Simulation summary

Within r2SCAN, an O atom (bonded to 1 In, 1 Ga and 1 Zn; 2.97 Å from the defect) at interstitial H (charge -1; as H on metal; nearest metals Zn at 1.6 Å, In at 1.9 Å, In at 3.0 Å, Zn at 3.3 Å and Zn at 3.3 Å) in a-InGaZnO (In:Ga:Zn = 2:2:1) (remark: not checked against measurements; a learned potential made the glass; usually not the lowest form at this charge; includes a lasting rearrangement of the glass; without the cell's charged background, about 0.2 eV higher per unit of positive charge; with the core hole its sign may differ) is found to have an initial-state O 1s binding-energy shift (relative to its element's mean in the defect-free film) of -0.35 eV and an initial-state O 1s binding-energy shift (relative to the same atom without the defect) of -0.01 eV.

A surface In atom (bonded to 3 O; 1.3 Å below the adsorbate-free surface's top heavy atom) beside reacted Si2H6 (split into H3OSi (with O from the slab, with no bond to the surface) and SiH3 (on O)) on pristine am-InGaZnO4 surface (areal coverage of 0.86 per square nanometer) was studied in r2SCAN on r2SCAN+rVV10 geometries (remark: one small patch, and a learned potential made the glass; other products may be lower), where its Bader charge of In (ground state) equals 1.24 e and its Bader charge of In (with the core hole, counting its charge) equals 1.55 e.